First-principles data

Na₃BN₂ [C2/m] by r2SCAN+rVV10 -> minimum optical vibrational frequency 79 cm^-1, highest zone-centre phonon wavenumber with the longitudinal-optical (LO) correction 1758 cm^-1, total width of the hyperbolic bands 252 cm^-1
beta-Ga₂O₃ [C2/m] by r2SCAN+rVV10 -> minimum optical vibrational frequency 111 cm^-1, highest zone-centre phonon wavenumber with the longitudinal-optical (LO) correction 796 cm^-1, total width of the hyperbolic bands 498 cm^-1